DFT results

Task: estimate the r2SCAN molecular dynamics result for one impact of a neutral 50 eV Xe atom on Si(100)-(2×1), with one Cl on each dimer atom (incident along the normal, aimed at a point 0.1 Å from the highest Si atom, on a line that passes 0.75 Å from Cl 1.9 Å above the top and 0.10 Å from Si at the top, slab at 0 K) (remark: not checked against measurements; one trajectory, not a mean).
Answer: E_kin(reflected Xe) 1.45 eV, percentage of initial kinetic energy retained by the reflected xenon 2.9 %, exit angle of the scattered Xe from the surface normal 11 deg and angle between the incoming and outgoing velocity vectors of the reflected xenon 169 deg